Computed values

[r2SCAN+U] Fe2(AsO4)(PO4) [C2]: largest local moment = 3.84 μ_B, μ_0M_s = 0.00 T, energy change from FM to the most stable non-FM ordering = -12.4 meV per magnetic atom
[r2SCAN+rVV10] Mg7Fe4O18H10 [P3m1] (remark: the magnetic order is undecided): largest local moment = 3.87 μ_B, μ_0M_s = 0.17 T, energy change from FM to the most stable non-FM ordering = -107 meV per magnetic atom